DFT-r2SCAN run on Ta at the coincidence interface of Ir(111) with Ta-terminated WC-type TaN(0001), most stable site, solute coverage 1 atom per 1.02 nm², 16:13 coincidence cell, 13.9° rotation, TaN strained 2.7% and 2.7% (remark: an idealized interface, with no sites tried inside the TaN) finished: r_min(Ta–Ir) measured from the solute = 2.70 Å, Bader charge of the tantalum solute = 1.75 e, Hirshfeld magnetic moment on the Ta solute atom = 0.00 Bohr magnetons, V_Vor(Ta solute) = 14.4 Å3